{"compound": "Fe2Co3Ni2", "space_group": "C2/m", "system": "(100) surface plane, d_slab = 7.7 Å", "method": "DFT-HSE06", "remark": "doubtful: it includes the strain energy of another functional's geometry", "surface energy γ [J m-2]": 2.11}
{"compound": "Au2SbTe", "space_group": "R-3m", "system": "(11-20) surface plane, d_slab = 8.1 Å", "method": "DFT-HSE06", "remark": "doubtful: it includes the strain energy of another functional's geometry", "surface energy γ [J m-2]": 0.42}
{"compound": "TlCuF3", "space_group": "I4/mcm", "system": "(100) surface plane, d_slab = 8.9 Å", "method": "DFT-PBEsol", "surface energy γ [J m-2]": 0.28}
{"compound": "Mg2Zn3Se2Te3", "space_group": "R3m", "system": "(11-20) surface, 8.5 Å film", "method": "DFT-HSE06", "surface energy γ [J m-2]": 0.29}
{"compound": "α-cristobalite BeF2", "space_group": "P41212", "system": "(001) surface plane, d_slab = 9.9 Å", "method": "TPSS", "remark": "doubtful: it includes the strain energy of another functional's geometry", "surface energy γ [J m-2]": 0.71}
{"compound": "CsVSe3", "space_group": "C2221", "system": "(110) surface plane, d_slab = 12.9 Å", "method": "HISS", "remark": "doubtful: it includes the strain energy of another functional's geometry", "surface energy γ [J m-2]": 0.11}
{"compound": "LaAgF4", "space_group": "P4/mmm", "system": "(101) surface plane, d_slab = 6.6 Å", "method": "DFT-r2SCAN", "surface energy γ [J m-2]": 0.43}
{"compound": "InAlPAs", "space_group": "Cm", "system": "(010) surface, 10.2 Å film", "method": "TM", "remark": "doubtful: it includes the strain energy of another functional's geometry", "surface energy γ [J m-2]": 0.75}
{"compound": "HfZrAsP", "space_group": "P-6m2", "system": "(11-20) surface plane, d_slab = 3.7 Å", "method": "DFT-r2SCAN", "surface energy γ [J m-2]": 1.32}
{"compound": "LiCaSb", "space_group": "Pnma", "system": "(001) surface plane, d_slab = 12.3 Å", "method": "PET-MAD-S 1.6 (machine-learned potential)", "surface energy γ [J m-2]": 0.78}
{"compound": "CaWF6", "space_group": "Fm-3m", "system": "(110) surface plane, d_slab = 8.9 Å", "method": "TM", "remark": "doubtful: it includes the strain energy of another functional's geometry", "surface energy γ [J m-2]": 0.51}
{"compound": "MgZrNi2", "space_group": "Amm2", "system": "(010) surface plane, d_slab = 10.1 Å", "method": "SevenNet-0 (machine-learned potential)", "surface energy γ [J m-2]": 1.61}
{"compound": "Th2NSbO", "space_group": "I-4m2", "system": "(100) surface plane, d_slab = 8.0 Å", "method": "MACE-MPA-0 (machine-learned potential)", "surface energy γ [J m-2]": 1.13}
{"compound": "KRh2P2", "space_group": "I4/mmm", "system": "(100) surface plane, d_slab = 7.8 Å", "method": "DFT-PBEsol", "surface energy γ [J m-2]": 1.19}
{"compound": "TaNbW2", "space_group": "P4/mmm", "system": "(110) surface plane, d_slab = 9.1 Å", "method": "DFT-r2SCAN", "surface energy γ [J m-2]": 2.95}
{"compound": "NaSrAs", "space_group": "F-43m", "system": "(110) surface plane, d_slab = 10.1 Å", "method": "rVV10", "remark": "doubtful: it includes the strain energy of another functional's geometry", "surface energy γ [J m-2]": 0.62}
{"compound": "Sc3Rh2PdGa3", "space_group": "P-62m", "system": "(10-10) surface plane, d_slab = 18.6 Å", "method": "optB88-vdW", "remark": "doubtful: it includes the strain energy of another functional's geometry", "surface energy γ [J m-2]": 1.75}
{"compound": "AgInSn", "space_group": "F-43m", "system": "(110) surface, 9.3 Å film", "method": "DFT-PBEsol", "surface energy γ [J m-2]": 0.58}
{"compound": "Sc5SnTe5", "space_group": "C2/m", "system": "(100) surface, 12.2 Å film", "method": "SOGGA", "remark": "doubtful: it includes the strain energy of another functional's geometry", "surface energy γ [J m-2]": 1.12}
{"compound": "Cu3Sn", "space_group": "Pm-3m", "system": "(111) surface plane, d_slab = 6.6 Å", "method": "SevenNet-l3i5 (machine-learned potential)", "surface energy γ [J m-2]": 0.73}
{"compound": "In2Al2P3As", "space_group": "P3m1", "system": "(11-20) surface plane, d_slab = 10.1 Å", "method": "DFT-r2SCAN", "surface energy γ [J m-2]": 0.70}
{"compound": "BaSiTe3", "space_group": "P-1", "system": "(100) surface plane, d_slab = 22.6 Å", "method": "DFT-PBEsol", "surface energy γ [J m-2]": 0.13}
{"compound": "powellite (CaMoO4)", "system": "(001) surface plane, d_slab = 8.5 Å", "method": "DFT-r2SCAN", "surface energy γ [J m-2]": 0.56}
{"compound": "TaSiP", "space_group": "P4/nmm", "system": "(100) surface plane, d_slab = 10.2 Å", "method": "HISS", "remark": "doubtful: it includes the strain energy of another functional's geometry", "surface energy γ [J m-2]": 2.30}